DFT (r2SCAN) predicts that an O atom (bonded to 2 In and 2 Zn; 3.49 Å from the defect) at an O vacancy (charge 0; the missing O was bonded to 1 In and 2 Zn; nearest metals Zn at 1.7 Å, In at 1.8 Å, Zn at 2.4 Å, In at 3.5 Å and In at 3.5 Å) in amorphous In-Zn oxide (In:Zn = 2:1) (remark: such values missed their lab check; a learned potential made the glass; includes a lasting rearrangement of the glass) has a C_Q (e²qQ/h) of ¹⁷O of -1.77 MHz and a quadrupole asymmetry parameter η of 0.77.
r2SCAN on r2SCAN+rVV10 geometries predicts that a C atom (bonded to 3 H and Zn) of intact adsorbed ZnMe2 on pristine molybdenum (110) substrate (at a coverage of 0.89/nm²) (remark: at best metastable, as a reacted form is lower) has a ground-state partial charge on C from Bader analysis of -0.39 e, a Bader charge on core-ionised C, counting the hole's positive charge of -1.21 e and a core-hole-induced increase in the adsorbate's Bader electron count (overestimates CT) of 0.56.
DFT (r2SCAN) gives the Mg_Hf-Ta_Hf associate in ferroelectric orthorhombic hafnium oxide (ground-state configuration in each charge state) (remark: the supercell may bias an open shell's anisotropy; not checked against measurements) a ∂E^f/∂ε_biax, (001) plane, tensile ε > 0, q = -2, EF = VBM of 4 meV/% and a strain sensitivity of the charged-state formation energy at the VBM, q = -2, uniaxial tensile stress along [100], signed per unit tensile strain of 47 meV/%.
RPBE//r2SCAN+rVV10 predicts that the etch step (*O)3SiF + HF(g) + HF(g) → (*O)2SiF2 + *OH + HF(g) (HF breaking the Si-O back bond, with a second HF as the proton's relay) on (10-10) α-quartz SiO₂ bearing 7.6 vicinal OH groups per nm² (1.31 nm² surface cell) (remark: r2SCAN+rVV10 missed its lab check on barriers; a lower path may exist; the reference surface relaxed to a lower form) has an E(TS) − E(adsorbed reactants) of 2.51 eV, an energy of the transition state with respect to the infinitely separated reactants of 1.89 eV and a backward barrier from the surface-bound products of 1.13 eV.
r2SCAN on r2SCAN+rVV10 geometries predicts that a surface Zr atom (bonded to 6 O, and to Cl of the adsorbate; 1.6 Å below the adsorbate-free surface's top heavy atom; one of 2 alike) beside the adsorbed product of the step O-H* + TiCl4 → O-TiCl3* + HCl on hydroxylated monoclinic ZrO₂ (-111) facet with 4.5 μ-OH groups per nm² (at a coverage of 0.75/nm²) (remark: the product may have lower forms) has a ground-state partial charge on Zr from Bader analysis of 2.63 e, a Bader charge on core-ionised Zr, counting the hole's positive charge of 2.68 e and a spread of the Zr 3d5/2 initial-state shifts across like atoms (highest minus lowest) of 0.18 eV.
rev-vdW-DF2 predicts that HCOOH* → COOH* + H* on Ir(211) precovered with 1.6 hfac nm⁻² (1.82 nm² cell, hfac: hexafluoroacetylacetonate) (remark: this method missed its lab check on clean surfaces' barriers; the barrier may be too high, as the path starts above the reactants' lowest state; the path may rise further; only an estimate, as no saddle converged) has an activation energy from the adsorbed reactant of 0.56 eV and a reverse Ea relative to isolated adsorbed products of 1.35 eV.
hybrid DFT (HSE06) gives N on O's site in theta-Al2O3 (C2/m) (on the O site with 4 Al neighbours at a mean 1.93 Å, net spin 1 μB at charge 0 and 0 μB at charge -1, in a metastable form at charge 0) an ε(0/1−) − Ev of 1.91 eV and an Ec − ε(0/1−) of 4.66 eV.
DFT-PBEsol predicts that the Pb impurity on the (111) surface of copper (Cu) (Fm-3m) ((557) vicinal, no reconstruction, ⟨110⟩/{100} steps, terrace width 12.4 Å, Pb–Pb separation 7.6 Å parallel to the step, energy zero: Pb_Cu in the surface layer at mid-terrace) (remark: not checked against measurements; sensitive to the k-mesh) has a relative energy of the solute on a step-edge Cu lattice site of -0.34 eV, a substitutional site energy at a surface-layer Cu position at the step bottom of 0.43 eV, an E_site (solute adatom attached to the step, μ_Cu = E_bulk per atom) of -0.23 eV and a site energy as a terrace adatom (extra Cu atom referenced to the bulk) of 0.40 eV.
rev-vdW-DF2 predicts that Co(CH₂CHCH₂)(CO)₃ on Co/Si-terminated CoSi(100) with 5.1 preadsorbed I atoms/nm² (surface cell area 1.56 nm²) has a Bader charge on the adsorbate (net) of -0.01 e, a change in work function due to adsorption of 0.14 eV and a highest harmonic vibrational frequency of the adsorbate of 3130 cm^-1.
dielectric-dependent range-separated hybrid r2SCAN gives interstitial B inside the layer in free-standing monolayer 1T-SnS2 (remark: depends on the cell's size; such values missed their lab check) an ε(1+/0) − Ev of 2.62 eV, an Ec − ε(1+/0) of 0.97 eV, a CTL (+1/0) w.r.t. vacuum of -5.41 eV, an ε(0/1−) − Ev of 3.15 eV, an Ec − ε(0/1−) of 0.44 eV and a CTL (0/-1) w.r.t. vacuum of -4.88 eV.
DFT-PBEsol predicts that B diffusion along the Σ3 (110) twist grain boundary in bcc W (remark: the same calculation in r2SCAN missed its lab check) has an energy of substitutional B above the most favourable B configuration there of 1.36 eV and a relative energy of interstitial B, referenced to the most stable B state there of 0.00 eV.
G0W0@ωB97X-D3(BJ)//ωB97X-D3(BJ) predicts that gaseous OsOCl2 (name: dichlorooxoosmium) (remark: not checked against measurements) has a binding energy of occupied level 1 counted down from the HOMO, degenerate levels counted once of 9.2 eV, a binding energy of occupied level 2 counted down from the HOMO, degenerate levels counted once of 9.7 eV, a binding energy of occupied level 3 counted down from the HOMO, degenerate levels counted once of 12.3 eV, a binding energy of occupied level 4 counted down from the HOMO, degenerate levels counted once of 12.7 eV, a binding energy of occupied level 5 counted down from the HOMO, degenerate levels counted once of 13.1 eV and a binding energy of occupied level 6 counted down from the HOMO, degenerate levels counted once of 13.4 eV.
harmonic transition-state theory on RPBE//rev-vdW-DF2 gives CF* decomposition to C* and F* over oxygen-covered Ru(0001) (3.9 O adatoms per nm²) (surface cell area 1.02 nm²) a log10 kf(200 °C) in s⁻¹ of 0.3, a log10 kf(300 °C) in s⁻¹ of 2.5, a log10 kf(400 °C) in s⁻¹ of 4.1 and a lg(k_rev/s⁻¹) at 300 °C, site-normalised, unit coverages of 2.2.
r2SCAN+rVV10 gives Ge(100)-(2×1), with one H on each dimer atom, after adsorbing 3.1 HCl per nm² (1.28 nm² cell) (remark: a rebuilt layer, which a real surface needn't reach) a mean Bader charge of added Cl bonded to 1 Ge of -0.56 e and an average Cl–Ge distance for added Cl with 1 bonded Ge neighbours of 2.174 Å.
DFT (r2SCAN) predicts that an In atom (bonded to 5 O; to 6 O without the defect; 2.50 Å from the defect) at an O vacancy holding one H (charge +1; as H on metal; the missing O was bonded to 2 In and 1 Zn; nearest metals Zn at 2.0 Å, In at 2.1 Å, In at 2.5 Å, Zn at 2.8 Å and Zn at 3.2 Å) in amorphous In-Zn oxide (In:Zn = 1:5) (remark: not checked against measurements; a learned potential made the glass; without the cell's charged background, about 0.2 eV higher per unit of positive charge; with the core hole its sign may differ) has an In 1s XPS binding energy shift (initial-state approximation) referenced to the mean of all In sites in the defect-free film of 0.06 eV and an initial-state In 1s core-level binding energy shift relative to the same atom in the defect-free structure of 0.46 eV.
LAK on r2SCAN geometries predicts that molybdenum-doped Zn₂SnO₄ (P₄₁₂₂) (Mo on 3.12% of Zn sites, 7.7 × 10²⁰ Mo atoms per cm³) (neutral impurity under periodic boundary conditions, site surrounded by 6 O, cell held at the undoped r2SCAN lattice, without spin-orbit coupling) (remark: the same calculation in HSE06 missed its lab check) has a band-filling shift of the absorption edge for as many electrons in the rigid bands of the dopant-free host of 0.942 eV, a m*e,opt of the undoped host in the RBA at matched carrier density of 0.400 m_0 and an unscreened plasma energy of the undoped host in the rigid-band approximation at the same electron concentration of 1.63 eV.
rev-vdW-DF2//r2SCAN+rVV10 gives the etch step F(g) → F (on its neighbour Si), with the surface's Si-Si parted (the first reaction of F• near the C-Si back bond of (*Si)CF3; once the site has reacted with 2 F2; C in place of the reacting Si atom) on silicon (100)-(2×1) with a single fluorine on each dimer atom (1.18 nm² surface cell) (remark: not checked against measurements) a reaction energy ΔEr from the isolated reactants to the product of -3.64 eV.
spin-polarized r2SCAN+rVV10 on geometries relaxed without spin predicts that a zero-bias junction of FE Hf₀.₅Zr₀.₅O₂(001) (Pca2_1) with Ta-terminated TaN(111) on both sides (8 cation planes thick, ordered alloy, rock-salt TaN strained to fit the film, abrupt single-domain model, polarization counted from cubic fluorite, with 1/2 O added for each outermost cation at its top interface) (remark: not checked against measurements; an electrode reconstructed) has a net energy change on reversing the polarization from down to up of 0.34 J/m^2.
HSE06 on r2SCAN geometries predicts that an In atom (bonded to 5 O at 2.05 to 2.24 Å) in amorphous InGaZnO_x (In/Ga/Zn molar ratio 1/3/2) (melt-quench model no. 8, without defects) (remark: such values missed their lab check, which had only other elements; a learned potential made the glass; the sign means little, as η is near 1) has a ¹¹⁵In quadrupolar coupling constant C_Q of 241 MHz.
DFT (r2SCAN) gives interfacial Pt in the coincidence cell of Cu(111) on Ta-terminated trigonal Ta₂N(0001) (substitution at the most open Cu site, coverage one solute per 0.72 nm², 13 and 9 surface cells matched, relative rotation 13.9°, Ta₂N strained -1.2% and -1.2%) (remark: not checked against measurements; an idealized interface, with no sites tried inside the Ta2N) an E_seg vs. substitutional solute in bulk Cu (E_seg < 0: segregation favored) of -0.21 eV.
DFT (r2SCAN) gives polar orthorhombic (Pca21) HfO2 with Ba on 3.12% of the cation sites and W on 3.12% of the cation sites (stress-free, one quasi-random Hf30BaWO64 cell, uniform polarization reversal with oxygen crossing the cation planes, through Pbcm) (remark: not checked against measurements) a ferroelectric switching energy barrier of 162.0 meV per formula unit, an E_reversed − E_initial (dopants fixed in place) of 2.1 meV per formula unit and a spontaneous polarization Ps (half the switched charge along c) of 70.0 μC/cm².
B3LYP-D4/C-PCM predicts that the aqueous oxidation of the Ge-Ge bond of Ge(GeH3)(OH)2-GeH3 (a cluster model of germanium) by peracetic acid (3 further explicit waters, etchant at 1 mol/L, multistep oxidation) (remark: this method missed its lab check; B3LYP-D4 and ωB97M-V disagree, so the saddle may be misplaced; ωB97M-V's barriers for Ge and SiGe are far above those from measured etch rates) has a G(top) − G(bottom) at 25 °C for the two points that set the ωB97M-V barrier of 71.1 kJ/mol.
transition-state theory on HSE06-D3(BJ)//r2SCAN+rVV10 gives the ligand transfer F* + Si(CH3)4 → CH3* + SiF(CH3)3, which hands CH3 to the added Zr atom (originally bonded to 6 F) on β-ZrF₄(100) with one additional formula unit of ZrF₄ (1.54 nm² surface cell) (remark: r2SCAN+rVV10 missed its lab check on barriers; a lower path may exist) a log10(k/s⁻¹) from the adsorbed state at 150 °C of -6.7, a log10(k/s⁻¹) from the adsorbed state at 250 °C of -3.2 and a log10(k/s⁻¹) from the adsorbed state at 350 °C of -0.9.
DFT (r2SCAN) predicts that interstitial Ta in ZrSi2 (Cmcm) has a Ta Bader charge of 0.16 e, an atomic magnetic moment of tantalum of 0 Bohr magnetons, an Ω_rel of 29.4 Å^3, a shortest tantalum-silicon distance of 2.38 Å and a shortest tantalum-zirconium distance of 2.87 Å.
DFT-PBEsol gives a rutile TiO₂ supercell (8 formula units) containing 1 oxygen vacancy and 2 Ga substituting for Ti (coherent epitaxial (110) film on MoO₂, most stable of the arrangements tested, P1 structure) (remark: not checked against measurements; for one orientation of the dopants; the film keeps a shear from its dopants' order) a basal-parameter misfit strain imposed on the film plane (+ tensile, − compressive) of 5.48 % and a c-parameter misfit strain imposed on the film plane (+ tensile, − compressive) of -6.56 %.
DFT (r2SCAN) gives Ag_C in carbon (C) (Fd-3m) (overall spin moment 1 μB when the defect charge is +2, 2 μB when it is +1) (remark: the spin is unsure; this method missed its lab check) an ε(2+/1+) − Ev of 0.09 eV and an Ec − ε(2+/1+) of 4.27 eV.
HSE06 on r2SCAN+rVV10 geometries gives HfO₂ (polar orthorhombic, Pca2_1) co-doped with Al on 6.25% and Gd on 6.25% of cation sites, with charge-compensating vacancies on 3.12% of the O sublattice (stress-free, single Hf₂₈Al₂Gd₂O₆₂ special quasirandom structure, collective polarization reversal through the Pbcm intermediate with oxygen crossing the cation planes) (remark: the polar phase is strongly distorted; 4f levels left out) a calculated bandgap energy (at the transition state) of 5.01 eV.
DD-PBE0 on HSE06 geometries predicts that Te on As's site next to a vacancy of Ga in zinc-blende GaAs (F-43m) (charge -1, spin 1/2, about Cs symmetry, nucleus: As with 4 Ga at 2.45 to 2.47 Å, 4.05 Å from the atom with the most spin) (remark: sensitive to the k-mesh) has a ∫(ρ↑ − ρ↓) dV over the atom's Voronoi cell of 0.036 electrons.
hybrid DFT (HSE06) predicts that a Ge atom (bonded to 3 Si at 2.37 to 2.55 Å; 2.2 Å from the defect's centre; 3.3 Å into the Si0.75Ge0.25 from the Si0.75Ge0.25/SiO2 interface at the channel's upper face) at a Si vacancy (charge 0; 1.7 Å into the Si0.75Ge0.25 from the Si0.75Ge0.25/SiO2 interface at the channel's upper face) in a stack of HfO₂/SiO₂ on Si₀.₇₅Ge₀.₂₅(001) pseudomorphically strained to Si (remark: one small model of the interface; the alloy is an ordered stand-in; atoms move off their sites) has a ground-state intrinsic atomic orbital charge q_IAO of Ge of -0.08 e.
hybrid DFT (HSE06) predicts that the As_Ge-As_Ge associate in tetragonal germanium dioxide (charge +1, spin 1/2, about C2v symmetry, nucleus: O with 2 Ge at 1.87 to 1.88 Å and 1 As at 1.94 Å, 1.94 Å from the atom with the most spin, mean of 2 alike) (remark: this charge is never the stable one) has a principal component of A(¹⁷O) with the smallest absolute value of -104 MHz, a ¹⁷O A-tensor eigenvalue of intermediate magnitude of -105 MHz, a principal component of A(¹⁷O) with the largest absolute value of -139 MHz and a core correction A1c to the ¹⁷O Fermi-contact hyperfine coupling of 7.51 MHz.
HSE06 on r2SCAN geometries predicts that an O atom (bonded to 2 Ga and 1 Zn at 1.80 to 2.07 Å) in a-Ga-Zn-O (cation ratio Ga:Zn = 5:1) (melt-quench model no. 4, without defects) (remark: such values missed their lab check; a learned potential made the glass) has a C_Q (e²qQ/h) of ¹⁷O of -4.22 MHz.
HISS predicts that a Si dangling bond with three O back-bonds plus an added S atom near the interface between SiO₂ and Si(110) (within non-crystalline SiO₂, 4.3 Å from interface no. 2) (remark: one site in one model; the site was built around H, so may be tight; a lower structure may be missing; not checked against measurements) has a binding energy of S relative to a free S atom (positive if bound), charge state 0 before and after binding of 3.55 eV, a binding energy of S relative to a free S atom (positive if bound), charge state -1 before and after binding of 5.01 eV, a binding energy relative to an isolated S atom with the Fermi level at the Si valence band maximum (positive = bound) of 2.47 eV, a binding energy referenced to a single S atom in vacuum (Fermi level midway between the Si VBM and CBM, positive for exothermic binding) of 3.17 eV and a BE relative to gas-phase atomic S (EC − EF = 0 in Si, positive = favorable binding) of 4.02 eV.